Ca2ZrTe4 (space group Pbam, no. 55) by r²SCAN+rVV10 → formation energy per atom -1.45 eV per atom
K3Au (space group Cmcm, no. 63) by r²SCAN+rVV10 → formation energy per atom -0.12 eV per atom
aluminum metaborate (space group C2/m, no. 12) by r²SCAN+rVV10 → formation energy per atom -2.71 eV per atom
AgGa5Se8 (space group P1) by r²SCAN+rVV10 → formation energy per atom -0.64 eV per atom
Li2PtAl (space group F-43m) by r²SCAN → formation energy per atom -0.73 eV per atom
antimony selenobromide (space group Pnma, no. 62) by r²SCAN+D4 → formation energy per atom -0.49 eV per atom
Co3Ge (space group P-6m2, no. 187) by GGA-PBEsol → formation energy per atom 0.09 eV per atom
CuTiSe2 (space group Pm, no. 6) by optB86b-vdW → formation energy per atom -0.72 eV per atom
Li2BaMg2SiTe2 (space group R-3m, no. 166) by r²SCAN → formation energy per atom -0.98 eV per atom
Ac2Th2O7 (space group Fd-3m) by r²SCAN+rVV10 → formation energy per atom -3.92 eV per atom
GdGa (space group Cmcm, no. 63) by r²SCAN → formation energy per atom -0.70 eV per atom
CaFe2O4-type BaLa2O4 by HSE → formation energy per atom -3.25 eV per atom
YNi2Si2 (space group I4/mmm, no. 139) by r²SCAN → formation energy per atom -0.87 eV per atom
discandium carbide (space group Fd-3m, no. 227) by r²SCAN → formation energy per atom -0.57 eV per atom
Cr2Ti2O7 (space group P-1, no. 2) by r²SCAN+U → formation energy per atom -2.87 eV per atom
Na8Bi3Nb5O24 (space group R3, no. 146) by r²SCAN → formation energy per atom -2.16 eV per atom
CoCr3Cl12 (space group R-3) by r²SCAN+U+rVV10 → formation energy per atom -1.25 eV per atom
NaCr2O4 (space group Fd-3m, no. 227) by r²SCAN → formation energy per atom -2.19 eV per atom
diyttrium carbide (space group R-3m, no. 166) by GGA-PBEsol → formation energy per atom -0.33 eV per atom
Ba5Sb4Te3 (space group P-3m1, no. 164) by r²SCAN+rVV10 → formation energy per atom -1.45 eV per atom
magnesium telluride (space group Fm-3m, no. 225) by HSE → formation energy per atom -0.97 eV per atom; vs experiment: MgTe (wurtzite (B4), P63mc): formation enthalpy = -208 kJ/mol (298 K)
Sc2Zr3N4 (space group P-3m1) by r²SCAN → formation energy per atom -1.85 eV per atom
thallium tungstate (space group P-1, no. 2) by r²SCAN+rVV10 → formation energy per atom -1.78 eV per atom; vs experiment: Tl2WO4 (phase not stated): formation enthalpy = -1159 kJ/mol (298 K)
hexagonal antiperovskite Ba3SbN (space group P63/mmc, no. 194) by r²SCAN+rVV10 → formation energy per atom -1.13 eV per atom